First-principles data

sp²-bonded amorphous BN, reaction B-N + H2 → B-H + H-N of one molecule with one B-N bond, at one 1.51 Å bond picked for a low transition state and for a low product, with the attacked B bonded to 3 N, and the leaving N to 3 B at angles of 105° and 135° to the bond, at the transition state / r2SCAN+rVV10 (remark: the glass is a bond-switching model; the highest of 3 saddles) / imaginary-mode wavenumber with the rest of the host held rigid 64 1/cm / B···N separation of the attacked centre and the leaving atom 2.48 angstrom / distance from the molecule-derived attacking H to the attacked B site 1.52 angstrom / distance between the molecule's attacking and transferred hydrogen atoms 0.80 angstrom / distance between the leaving N and the transferred H 2.69 angstrom
low quartz (O2Si), P–vacancy defect pair (PSi–VSi), charge 0, spin 1/2, about C1 symmetry, nucleus: Si with 4 O at 1.60 to 1.61 Å, 4.16 Å from the atom with the most spin / PBEsol on HSE06 geometries / atomic spin population (Voronoi partitioning) 0.000 electrons